Computed values

formula; space group; case; theory; result
tetragonal CoPt3; No. 139; iridium at the cobalt position, 1 in every 8 substituted; HISS; "D(E) averaged from about 0.4 eV below to about 0.4 eV above E_F 0.485 states/eV per atom; DOS spin polarization near E_F -33.59 %; net spin magnetisation per cell 27.89 μ_B; maximum atom-resolved spin moment 2.500 μ_B"
orthorhombic WMoIrAg; No. 51; -; HSE; D(E) averaged from about 0.2 eV below to about 0.2 eV above E_F 0.459 states/eV per atom